DFT results

DFT (PBEsol) run on KNaMn2Fe2As4 (space group Cmm2) finished: average distance from Na to its 20 nearest neighbors = 3.574 angstrom